DFT results

r²SCAN gives H diffusion along the (11-21)[1-100] symmetric tilt grain boundary in hcp Ru (remark: this method missed its lab check) an E_segr vs the solute in its ground-state site in bulk Ru (<0 = bound) of 0.02 eV. r²SCAN gives W diffusion along the coincidence interface of Ru(0001) with Ti(0001) (matched at 16:13 surface cells, rotated by 13.9°, Ti strained by 2.2% and 2.2%) (remark: this method missed its lab check; an idealized interface; metastable, as the host can rebuild around the defect) an E_segr vs the solute in its ground-state site in bulk Ru (<0 = bound) of -0.12 eV.